Simulation summary

KAu4Ga4 (space group P42/nmc)
functional: r2SCAN, with independent particles
thin-film extinction coefficient (k) at λ = 248 nm: 1.79
refractive index n of the film at 248 nm: 1.15

La3Ga5O12 (space group Ia-3d)
functional: r2SCANh
clamped-ion dielectric permittivity ε(∞): 3.81
lowest zone-center optical phonon frequency: 84 cm⁻¹
wavenumber of the highest vibrational mode at the Brillouin zone center with TO–LO splitting: 713 cm⁻¹

monoclinic ZnWO4
functional: derived from AMSET without the carriers' screening of phonons (r2SCAN's bands fitted to HSE06's, with spin-orbit coupling), and from the phonons' Boltzmann equation (r2SCAN)
figure of merit zT at 900 K and optimal electron doping, with κl scaled from its 300 K value: 0.098

Sr2AuTaO6 (space group P21/m), start: r²SCAN, carriers: holes
functional: G0W0@r2SCAN, with spin-orbit coupling where it matters, at 300 K
DOS mass of holes mdh from G0W0 quasiparticle bands: 7.60 mₑ

Sr3AsP (space group P21/c)
functional: Boltzmann equation in r2SCAN
wave-like tunneling fraction of the lattice thermal conductivity at 300 K from the Boltzmann transport equation with r2SCAN: 16.57 %
ratio of maximum to minimum directional lattice thermal conductivity at 300 K from the Boltzmann transport equation with the r2SCAN functional: 1.34
r2SCAN BTE phonon thermal conductivity κph in the direction of poorest heat conduction at 300 K: 1.15 W/mK
⟨Γ/ω⟩ (phonon BTE, r2SCAN, 300 K): 2.32 %
Tr(κL)/3 (r2SCAN, T = 300 K): 1.39 W/mK

Al2BiAs (space group I-42d)
functional: ensemble Monte Carlo (on r2SCAN's valleys corrected by HSE06)
relative decrease in electron velocity between the peak-velocity field and twice that field: 6 %
electron peak velocity v_peak: 1.00 10⁷ cm/s
field strength at which the electron drift velocity rises to 90% of its maximum: 26 kV/cm
Monte Carlo electron mobility along the field: 4600 cm²/(V s)
average carrier energy for electrons under a 100 kV/cm applied field: 0.354 eV
transient electron drift velocity averaged over the initial 50 nm at 100 kV/cm: 1.69 10⁷ cm/s

Y2B4C(411) slab (space group Pbam)
functional: r2SCAN meta-GGA
work function: 3.1 eV

YPdZn (space group Pnma)
functional: phonons alone in r2SCAN, at 300 K
conduction-electron mean free path at 300 K calculated with r2SCAN plus any correction for spin-orbit interaction: 6.6 nm
ρph(300 K): 27.43 uOhm cm

Ga4SbAs3 (space group P-43m)
functional: r2SCAN+rVV10
maximum directional lattice thermal conductivity at 300 K from the Boltzmann transport equation with r2SCAN: 28.70 W/mK

KGaSb4(001) slab (space group Pnma)
functional: r2SCAN meta-GGA
remark: may be polar
surface formation energy: 0.4 J m-2

luzonite-type Ga3AlAs4
functional: TASK
calculated difference between the minimum direct gap and the fundamental gap with the TASK functional: 0.00 eV

Ti6CSe2 (space group C2/m)
functional: r2SCAN meta-GGA
density: 5.69 g cm⁻³
energy relative to competing phases: 13 meV atom⁻¹
cohesive energy of the solid: 5.40 eV per atom
Fermi-level density of states: 0.65 per eV per atom

Sr2Rh12As7 (space group P-6)
functional: r2SCAN meta-GGA
density: 9.51 g cm⁻³
energy relative to competing phases: 6 meV atom⁻¹
cohesive energy of the solid: 4.92 eV per atom
Fermi-level density of states: 0.60 per eV per atom

Pb2ScSbO6 (space group C2/c), (10-1) surface
functional: r2SCAN meta-GGA
ionization potential (IP): 5.5 eV

BaTi2O5 (space group C2)
functional: r2SCAN meta-GGA
shear modulus G: 70 GPa
modulus of elasticity: 180 GPa

BaAg(SO4)2 (space group C2/m)
functional: derived from displacements and Berry phases for the dielectric response (r2SCAN)
average polar-mode frequency ⟨ω⟩: 79 cm⁻¹

Mg2MnF6 (space group P-31m)
functional: r2SCAN+U
enthalpy of formation: -3.5 eV per atom

HfTa4B6 (space group Cmmm)
functional: r2SCAN meta-GGA
net magnetic moment μ: 0.0 μB/atom

Tl2Cu2ZrTe4 (space group C2/m)
functional: r2SCAN+rVV10
bulk modulus: 40 GPa

TaSi (space group Pnma)
functional: r2SCAN meta-GGA
volume per atom: 15 Å3/atom

Ruddlesden–Popper Ba3Zr2O7
functional: r2SCAN meta-GGA
energy released on reaction with ice: 0.85 eV per molecule
first-step mass uptake from ice: 1.5 %

Bi12AlO20 (space group I23)
functional: r2SCAN+rVV10
net magnetic moment μ: 0.0 μB/atom

La2MgIn8 (space group P4/mmm)
functional: r2SCAN meta-GGA
volume per atom: 27 Å3/atom

SrCaCd2O4 (space group R-3m)
functional: r2SCAN with independent particles and HSE06's gap, where absorption reaches 1 per μm
remark: 0.47 eV above the gap
photon energy at α = 1 × 10⁴ cm⁻¹: 3.74 eV